Calculations on SnAu2GeP4 (I-42m) with DFT (PBEsol) yield a volume of 21.7 Å³ per atom.